single gas-phase pair of neutral Pd and Cs atoms, lowest-lying state found, measured from the free-atom dissociation limit
functional: scalar-relativistic r2SCAN
remark: not checked against measurements
interaction energy (0.35 Å apart): 9258.5 eV
interaction energy (0.4 Å apart): 6431.1 eV
interaction energy (0.45 Å apart): 4656.0 eV
interaction energy (0.5 Å apart): 3450.6 eV
interaction energy (0.6 Å apart): 1949.9 eV
interaction energy (0.7 Å apart): 1131.9 eV

single gas-phase pair of neutral Ru and Ba atoms, lowest-lying state found, measured from the free-atom dissociation limit
functional: scalar-relativistic CCSD(T)
remark: not checked against measurements
interaction energy (0.35 Å apart): 9071.1 eV
interaction energy (0.4 Å apart): 6276.0 eV
interaction energy (0.45 Å apart): 4534.9 eV
interaction energy (0.5 Å apart): 3361.5 eV
interaction energy (0.6 Å apart): 1903.1 eV
interaction energy (0.7 Å apart): 1100.0 eV

single gas-phase pair of neutral Tl and Bi atoms, lowest-lying state found, measured from the free-atom dissociation limit
functional: scalar-relativistic PBE0
remark: not checked against measurements; lacks spin-orbit coupling, which matters here
interaction energy (2 Å apart): 5.222 eV
interaction energy (2.2 Å apart): 1.626 eV
interaction energy (2.4 Å apart): -0.236 eV
interaction energy (2.6 Å apart): -1.008 eV

an isolated pair of neutral B and In atoms, lowest electronic state found, relative to the separate atoms
functional: scalar-relativistic ωB97M-V
remark: not checked against measurements
interaction energy (0.4 Å apart): 971.1 eV
interaction energy (0.45 Å apart): 718.1 eV
interaction energy (0.5 Å apart): 543.4 eV
interaction energy (0.6 Å apart): 314.3 eV
interaction energy (0.7 Å apart): 183.4 eV
interaction energy (0.8 Å apart): 110.5 eV

single gas-phase pair of neutral Os and Bi atoms, lowest-lying state found, measured from the free-atom dissociation limit
functional: scalar-relativistic Hartree-Fock
remark: not checked against measurements; lacks spin-orbit coupling, which matters here
interaction energy (2 Å apart): 5.861 eV
interaction energy (2.2 Å apart): 2.177 eV
interaction energy (2.4 Å apart): 0.709 eV

single gas-phase pair of neutral Ca and Co atoms, lowest-lying state found, measured from the free-atom dissociation limit
functional: scalar-relativistic ωB97M-V
remark: not checked against measurements
interaction energy (0.2 Å apart): 10131.5 eV
interaction energy (0.25 Å apart): 6269.3 eV
interaction energy (0.3 Å apart): 4024.8 eV
interaction energy (0.35 Å apart): 2696.6 eV
interaction energy (0.4 Å apart): 1888.0 eV
interaction energy (0.45 Å apart): 1375.1 eV

single gas-phase pair of neutral He and Sc atoms, lowest-lying state found, measured from the free-atom dissociation limit
functional: scalar-relativistic PBE0
remark: not checked against measurements
interaction energy (0.25 Å apart): 699.6 eV
interaction energy (0.3 Å apart): 479.2 eV
interaction energy (0.35 Å apart): 335.7 eV
interaction energy (0.4 Å apart): 240.2 eV
interaction energy (0.45 Å apart): 175.6 eV
interaction energy (0.5 Å apart): 131.4 eV

single gas-phase pair of neutral Mg and Kr atoms, lowest-lying state found, measured from the free-atom dissociation limit
functional: scalar-relativistic Hartree-Fock
remark: not checked against measurements
interaction energy (1.8 Å apart): 6.388 eV
interaction energy (2 Å apart): 3.618 eV
interaction energy (2.2 Å apart): 2.215 eV
interaction energy (2.4 Å apart): 1.449 eV
interaction energy (2.6 Å apart): 0.986 eV
interaction energy (2.8 Å apart): 0.682 eV

single gas-phase pair of neutral Ar and Ge atoms, lowest-lying state found, measured from the free-atom dissociation limit
functional: scalar-relativistic Hartree-Fock
remark: not checked against measurements
interaction energy (0.2 Å apart): 10743.4 eV
interaction energy (0.25 Å apart): 6591.9 eV
interaction energy (0.3 Å apart): 4257.6 eV
interaction energy (0.35 Å apart): 2897.3 eV
interaction energy (0.4 Å apart): 2067.3 eV
interaction energy (0.45 Å apart): 1527.1 eV

single gas-phase pair of neutral Ne and V atoms, lowest-lying state found, measured from the free-atom dissociation limit
functional: scalar-relativistic LDA
remark: not checked against measurements
interaction energy (0.4 Å apart): 995.0 eV
interaction energy (0.45 Å apart): 707.5 eV
interaction energy (0.5 Å apart): 506.9 eV
interaction energy (0.6 Å apart): 274.4 eV
interaction energy (0.7 Å apart): 160.9 eV
interaction energy (0.8 Å apart): 101.6 eV

single gas-phase pair of neutral Ni and W atoms, lowest-lying state found, measured from the free-atom dissociation limit
functional: scalar-relativistic MP2
remark: not checked against measurements; lacks spin-orbit coupling, which matters here; less sure, as one determinant describes the pair poorly; far from CCSD(T), as second order isn't enough
interaction energy (1.6 Å apart): 2.702 eV

single gas-phase pair of neutral Ne and Cd atoms, lowest-lying state found, measured from the free-atom dissociation limit
functional: scalar-relativistic ωB97M-V
remark: not checked against measurements
interaction energy (1.1 Å apart): 56.11 eV
interaction energy (1.2 Å apart): 35.89 eV
interaction energy (1.3 Å apart): 23.02 eV
interaction energy (1.4 Å apart): 14.89 eV
interaction energy (1.5 Å apart): 9.760 eV
interaction energy (1.6 Å apart): 6.496 eV

an isolated pair of neutral Os and Pb atoms, lowest electronic state found, relative to the separate atoms
functional: scalar-relativistic MP2
remark: not checked against measurements; lacks spin-orbit coupling, which matters here
interaction energy (2 Å apart): 1.466 eV
interaction energy (2.2 Å apart): -1.525 eV

single gas-phase pair of neutral Sr and I atoms, lowest-lying state found, measured from the free-atom dissociation limit
functional: scalar-relativistic MP2
remark: not checked against measurements
interaction energy (2.6 Å apart): -2.595 eV

single gas-phase pair of neutral As and Pt atoms, lowest-lying state found, measured from the free-atom dissociation limit
functional: scalar-relativistic CCSD(T)
remark: not checked against measurements; lacks spin-orbit coupling, which matters here
interaction energy (1.1 Å apart): 127.8 eV
interaction energy (1.2 Å apart): 78.58 eV
interaction energy (1.3 Å apart): 47.50 eV
interaction energy (1.4 Å apart): 27.91 eV
interaction energy (1.5 Å apart): 15.49 eV
interaction energy (1.6 Å apart): 7.617 eV

an isolated pair of neutral Ge and W atoms, lowest electronic state found, relative to the separate atoms
functional: scalar-relativistic r2SCAN
remark: not checked against measurements; lacks spin-orbit coupling, which matters here
interaction energy (1.6 Å apart): 9.742 eV
interaction energy (1.8 Å apart): 1.850 eV
interaction energy (2 Å apart): -1.238 eV
interaction energy (2.2 Å apart): -2.406 eV

single gas-phase pair of neutral O and Mg atoms, lowest-lying state found, measured from the free-atom dissociation limit
functional: scalar-relativistic PBE0
remark: not checked against measurements
interaction energy (1.3 Å apart): 2.868 eV
interaction energy (1.4 Å apart): 0.226 eV
interaction energy (1.5 Å apart): -1.259 eV

single gas-phase pair of neutral Li and Ne atoms, lowest-lying state found, measured from the free-atom dissociation limit
functional: scalar-relativistic LDA
remark: not checked against measurements
interaction energy (2 Å apart): 0.073 eV
interaction energy (2.2 Å apart): 0.041 eV
interaction energy (2.4 Å apart): 0.021 eV
interaction energy (2.6 Å apart): 0.006 eV
interaction energy (2.8 Å apart): -0.006 eV

an isolated pair of neutral F and Te atoms, lowest electronic state found, relative to the separate atoms
functional: scalar-relativistic CCSD(T)
remark: not checked against measurements
interaction energy (1.8 Å apart): -3.359 eV

single gas-phase pair of neutral Br and Nb atoms, lowest-lying state found, measured from the free-atom dissociation limit
functional: scalar-relativistic MP2
remark: not checked against measurements
interaction energy (0.9 Å apart): 275.5 eV
interaction energy (1 Å apart): 179.6 eV
interaction energy (1.1 Å apart): 117.4 eV
interaction energy (1.2 Å apart): 77.66 eV
interaction energy (1.3 Å apart): 50.45 eV
interaction energy (1.4 Å apart): 31.71 eV

single gas-phase pair of neutral Sr and Cs atoms, lowest-lying state found, measured from the free-atom dissociation limit
functional: scalar-relativistic LDA
remark: not checked against measurements
interaction energy (3.75 Å apart): 0.049 eV
interaction energy (4 Å apart): -0.116 eV
interaction energy (4.4 Å apart): -0.231 eV

single gas-phase pair of neutral Cl and Pb atoms, lowest-lying state found, measured from the free-atom dissociation limit
functional: scalar-relativistic r2SCAN
remark: not checked against measurements
interaction energy (0.3 Å apart): 8135.6 eV
interaction energy (0.35 Å apart): 5497.1 eV
interaction energy (0.4 Å apart): 3826.3 eV
interaction energy (0.45 Å apart): 2725.9 eV
interaction energy (0.5 Å apart): 1991.2 eV
interaction energy (0.6 Å apart): 1137.7 eV

single gas-phase pair of neutral Ne and Ta atoms, lowest-lying state found, measured from the free-atom dissociation limit
functional: scalar-relativistic MP2
remark: not checked against measurements; lacks spin-orbit coupling, which matters here
interaction energy (1.4 Å apart): 13.38 eV
interaction energy (1.5 Å apart): 8.629 eV
interaction energy (1.6 Å apart): 5.677 eV
interaction energy (1.8 Å apart): 2.480 eV
interaction energy (2 Å apart): 1.165 eV
interaction energy (2.2 Å apart): 0.639 eV

an isolated pair of neutral W and Pt atoms, lowest electronic state found, relative to the separate atoms
functional: scalar-relativistic Hartree-Fock
remark: not checked against measurements
interaction energy (1 Å apart): 300.3 eV